DFT results

## V₄MoSc (F4̄3m, no. 216)
PET-OMAD-S (machine-learned potential) results
remark: without LO-TO splitting
highest zone-center phonon: 352 cm⁻¹

## TaNbIr4Al6 (I4/mmm)
r2SCAN meta-GGA results
density of states within about 0.4 eV of the Fermi level: 0.235 states/eV per atom